formula & symmetry & system & functional & remark & result \\
\hline
Ti3Sn & Cmcm & (001) surface, 9.5 Å film & LDA (VWN) & doubtful: it includes the strain energy of another functional's geometry & surface energy σ 1.8 J m-2 \\
beta-silicon carbide & - & neutral V_C, Si-rich case, periodic cell with 54 atoms & SCAN & doubtful: it includes the strain energy of another functional's geometry & ΔE_f 4.5 eV \\
ferroelectric LiTaO3 & R3c & (11-20) surface, 10.3 Å film & PW91 & - & ionization potential (IP) 6.8 eV \\
SrCaSi & Pnma & neutral V_Si, relative to the pure elements, supercell of 24 atoms & PBE & doubtful: it includes the strain energy of another functional's geometry & ΔE_f 2.9 eV \\
alpha-thallium metal & - & neutral O_i, (0001)-oriented, in-plane biaxial strain of -1%, supercell size 36 atoms & r2SCAN & - & density of states within about 0.4 eV of the Fermi energy 0.443 states/eV per atom \\
Ga4PAs3 & Cm & (010) surface, 10.1 Å film & MS2 & - & electron affinity (EA) 4.2 eV \\
TiTe2 & R3m & - & PBE+SOC & doubtful & density of states within about 0.2 eV of the Fermi energy 0.602 states/eV per atom \\
YGaO3 & R32 & - & HSEsol & - & theoretical band gap E_g 4.8 eV \\
gallium (Ga) & Cmce & - & PBE+D3(BJ) & - & density of states within about 0.2 eV of the Fermi energy 0.215 states/eV per atom \\
LiC & Immm & - & PBEsol & - & low-frequency dielectric constant 6 \\
ZrTiFe2H2 & Amm2 & - & MACE-MPA-0 (machine-learned potential) & - & frequency of the lowest Γ-point optical mode (negative values denote imaginary frequencies) 102.3 cm^-1 \\
BaRh2AsP & I4mm & (100) surface, 7.9 Å film & PBEsol & - & surface energy σ 1.0 J m-2 \\